DFT results

When Pt2B in P63/mmc is calculated with MS-PBEl, the density of states within about 0.4 eV of the Fermi level is 0.503 states/eV per atom.